[ωB97M(2) with measured sublimation enthalpies] the reaction Mo((CH3)3CN)2(N(CH3)2)2(g) + 2 NH3(g) → Mo(s) + 3 HN(CH3)2(g) + 3 CH3NCH2(g) (remark: the same calculation in ωB97M-V missed its lab check): reaction enthalpy at 298 K = 4.07 eV
[optB88-vdW//rev-vdW-DF2] ZrSi₂ (021) surface (space group Cmcm, orthorhombic), outer planes as cut: Si/Si/Si/Si at depths of 0.0/0.4/1.3/1.6 Å, axes: 3.7 × 14.8 × 3.7 Å (remark: not checked against measurements; the surface reconstructs far from this termination): γ_surf (at mid-range chemical potentials) = 2.02 J/m²
[optB88-vdW//rev-vdW-DF2] scission of surface-bound CHCHCCHCH into surface-bound CHCHCCH and CH on Cu(111) (remark: not checked against measurements): ΔE_rxn (species adsorbed separately) = 1.55 eV
[LAK on r2SCAN geometries] a-InGaZnO₄ (cooling rate 3 K/ps), Ga atom (bonded to 5 O at 1.86 to 1.98 Å), defect-free, quenched sample 3 (remark: such values missed their lab check; a learned potential made the glass): ⁷¹Ga quadrupolar coupling constant C_Q = 18.0 MHz
[B2GP-PLYP-D3(BJ)//ωB97X-D3(BJ)] gas-phase dissociative ionization e⁻ + Mo(NtBu)2H → Mo(NtBu)2 + H⁺ + 2 e⁻ (remark: not checked against measurements; a ground state's spin is unsure): thermochemical threshold at 0 K = 16.77 eV
[LAK ΔSCF on r2SCAN geometries] amorphous oxide with a metal composition of In:Ga:Zn = 1:2:1, metal with a share of the trapped electrons at interstitial H (charge -1; with two electrons trapped on metals) (remark: not checked against measurements; a learned potential made the glass; some sites may ionize in a larger cell; some sites include a lasting rearrangement of the glass; most sites are probably less stable than at charge +1): 1σ width of the Zn 2p core-level shift (CLS) distribution for the 4 sites where that species is Zn = 0.33 eV
[ωB97M-V//r2SCAN+rVV10] α-cristobalite SiO₂(101) with single silanols (one OH per surface Si) at 4.9 per nm², reaction O-Mg(C5H5)* + NH3 → O-Mg(NH2)* + CpH (co-reactant's ligand exchange; following O-H* + MgCp2 → O-Mg(C5H5)* + CpH; the grafted Mg is bonded to one O and one OH of the surface), 1.63 nm² cell (remark: not checked against measurements): adsorption energy before reaction (negative if bound) = -1.09 eV, energy change from the separated reactants to the separated products, at the energetically preferred site found = 1.10 eV
[LAK on r2SCAN geometries] amorphous indium-zinc oxide (1:1 In:Zn), O atom (bonded to 3 In and 1 Zn at 2.10 to 2.28 Å) (the lower in coupling of 2 such), defect-free, quenched sample 1 (remark: such values missed their lab check; a learned potential made the glass; the sign means little, as η is near 1): ¹⁷O C_Q = -2.02 MHz